Simulation summary

## Ag2Zn2In2Te3Se3 [P1]
r2SCAN results
ω_max(Γ) of the simulation cell: 215.6 cm^-1
formation energy referenced to the Cm phases of AgZnInTe3 and AgZnInSe3: 10.69 meV atom⁻¹